Calculated properties

Al2O3 with a largely disordered Mg3W metal gate, with 2 O/nm² at the interface was studied in r²SCAN (remark: a learned potential made the glass; this method failed its lab check), where its EWF equals 3.513 eV.

Within r²SCAN, ScSi on CdSe(000-1) is found to have an energy per unit interface area of -1.07 J/m2.

Within r²SCAN+rVV10, bct In (001) grown on half-Heusler YPtSb (100) (remark: this method failed a lab check: work of separation) is found to have a W_sep of 1.49 J/m2.

Within r²SCAN, TiSi on InAlP2(001) is found to have an energy per unit interface area of 0.54 J/m2.

Within r²SCAN+rVV10, I41/amd YVO4(100) on Fm-3m Ar(111) is found to have a W_sep of 0.12 J/m2, a shortest interatomic distance across the interface of 3.38 Å and an interface dipole Δ of 0.06 eV.

the InGaAs2 (001)–ZrTe3 interface was studied in r²SCAN, where its energy per unit interface area equals 0.39 J/m2.

face-centered cubic Au (111) grown on cubic La2Hf2O7 (110) was studied in r²SCAN+rVV10 (remark: this method failed a lab check: work of separation), where its W_sep equals 0.63 J/m2.

P-4m2 AlInP2(100) [zincblende (110)] on C2/c Li3TaO4(001) was studied in r²SCAN+rVV10, where its W_sep equals 0.98 J/m2, its shortest interatomic distance across the interface equals 1.82 Å and its interface dipole Δ equals 1.69 eV.